DFT results

formula	space group	system	theory	result
triclinic MgHgPb<sub>2</sub>As<sub>3</sub>P	P1, triclinic	-	PBEsol	min. optical phonon freq. at Γ (imag. as negative) 30.98 1/cm
trigonal Ru-Ni-Al compound Ru<sub>2</sub>NiAl<sub>3</sub>	P-3m1, trigonal	(0001) in-plane biaxial strain of +1.5%	SevenNet-0 (machine-learned potential)	min. optical phonon freq. at Γ (imag. as negative) 69.98 1/cm
LaRu2In2B	P4/mmm	-	PBEsol	min. optical phonon freq. at Γ (imag. as negative) 65.01 1/cm; phonon resistivity ρ<sub>ph</sub> perpendicular to c at T = 300 K 38.69 micro-ohm cm; ρ<sub>c</sub> (phonon-limited, 300 K) 26.53 micro-ohm cm; λ<sub>e</sub>-ph 0.186; electron MFP at 300 K 9.332 nm
RuIrGa2	P4/mmm	-	PET-MAD-S 1.6 (machine-learned potential)	min. optical phonon freq. at Γ (imag. as negative) 101.4 1/cm
trigonal Mo<sub>3</sub>SnS<sub>7</sub>Se	P3m1, trigonal	-	rVV10	min. optical phonon freq. at Γ (imag. as negative) 13.01 1/cm
tetragonal Nb-W compound Nb<sub>4</sub>W	I4/m, tetragonal	(001) in-plane biaxial strain of -0.75%	r2SCAN	min. optical phonon freq. at Γ (imag. as negative) 146.2 1/cm
rhombohedral cesium rubidium sodium arsenide CsRb<sub>2</sub>Na<sub>3</sub>As<sub>2</sub>	R-3m, rhombohedral	-	PBEsol	min. optical phonon freq. at Γ (imag. as negative) -30.02 1/cm
rhombohedral yttrium niobium nitride YNbN<sub>2</sub>	R-3m, rhombohedral	-	HSE06	min. optical phonon freq. at Γ (imag. as negative) 144.7 1/cm
tetragonal Ti-Au compound Ti<sub>3</sub>Au	P4/mmm, tetragonal	(001) in-plane biaxial strain of +1%	HSE12s	min. optical phonon freq. at Γ (imag. as negative) 101.4 1/cm
Hf4S5Te3	Pm	+1.6% uniaxial strain along [100]	rVV10	min. optical phonon freq. at Γ (imag. as negative) 18.36 1/cm
trigonal SrCuO<sub>6</sub>I	P312, trigonal	+1.5% axial strain in the [1-100] direction	SevenNet-0+D3(BJ) (machine-learned potential)	min. optical phonon freq. at Γ (imag. as negative) 105.8 1/cm
rhombohedral hafnium tin platinum selenide HfSnPtSe<sub>6</sub>	R3, rhombohedral	-	HSE06+D3(BJ)	min. optical phonon freq. at Γ (imag. as negative) 23.14 1/cm